Crystal  Symmetry  Theory  Theoretical band gap [eV]
rhombohedral Cu₂TeCl₆  R-3, #148  BEEF-vdW  1.47